Calculated properties

With RPBE on rescaled r²SCAN geometries, we obtain for the Ar–vacancy complex in Ir [Fm-3m, no. 225] (Ar adjacent to 12 Ir) (remark: not checked against measurements; the small cell strains the interstitial, raising its energy) a binding energy Eb between the vacancy and the Ar interstitial (zero-point vibrations omitted, positive if binding is favourable) of 8.54 eV and an Eb(Ar–vacancy) for interstitial Ar (positive = bound, incl. r²SCAN ZPE) of 8.58 eV.